SevenNet-0 (machine-learned potential) predicts that the (010) HgCd₂Te₃ surface [#9] (20.7 Å thick film) has a surface energy of 0.1 J/m².
rev-vdW-DF2 predicts that a thin (110)-oriented layer of ZnAu₂Ni (approx. thickness 8 Å, Ag instead of the outermost Au) has a work function of 4.8 eV.